First-principles data

1. Rb<sub>3</sub>SbO<sub>4</sub> (Imm2): SevenNet-l3i5+D3(BJ) (machine-learned potential) softest optical mode frequency at q = 0 (negative if unstable) -86.44 cm^-1
2. CClN (Pmmn): r2SCAN+D3(BJ) softest optical mode frequency at q = 0 (negative if unstable) 70.41 cm^-1
3. C<sub>28</sub>H<sub>30</sub>O<sub>2</sub>S<sub>2</sub> (P-1), at 1 GPa: rVV10 softest optical mode frequency at q = 0 (negative if unstable) 43.67 cm^-1
4. Ti2Fe7 (Fmmm): EAM (force field) softest optical mode frequency at q = 0 (negative if unstable) 112.4 cm^-1
5. LaLuNi<sub>4</sub>Ga<sub>2</sub> (P-6m2): hybrid DFT (HSE06) softest optical mode frequency at q = 0 (negative if unstable) 53.13 cm^-1
6. ordered Ga<sub>0.5</sub>Al<sub>0.5</sub>P (P3m1), +1% (0001) biaxial strain: DFT (PBEsol) softest optical mode frequency at q = 0 (negative if unstable) 86.63 cm^-1, orientationally averaged electronic relative permittivity ε<sub>r</sub>,∞ 9.512, isotropically averaged refractive index n(λ → ∞) 3.084
7. Zn<sub>2</sub>SiO<sub>4</sub> (I4/mmm): DFT (PBEsol) softest optical mode frequency at q = 0 (negative if unstable) -180.7 cm^-1, orientationally averaged electronic relative permittivity ε<sub>r</sub>,∞ 4.611, isotropically averaged refractive index n(λ → ∞) 2.147, extraordinary minus ordinary refractive index -0.050 [measured: Zn2SiO4 (phase not stated): size of the birefringence = 0.009 (at 589 nm, biaxial form); Zn2SiO4 (willemite): refractive index = 1.691 (natural mineral)]
8. ScInGaAlS<sub>6</sub> (R3): DFT (r2SCAN) softest optical mode frequency at q = 0 (negative if unstable) 76.17 cm^-1